Simulation summary

r²SCAN+rVV10 run on bare non-crystalline InGaZnO4, surface O atom (bonded to Zn, and to Ta of the adsorbate; 0.3 Å below the adsorbate-free surface's top heavy atom) beside the adsorbed product of the step Ta(NMe2)5 → Ta(NMe2)4* + NMe2*, adsorption density 0.86 nm⁻² (remark: one small patch, and a learned potential made the glass; the product may have lower forms) finished: bond length O-Zn = 1.96 Å, bond length O-Ta (to the adsorbate) = 1.88 Å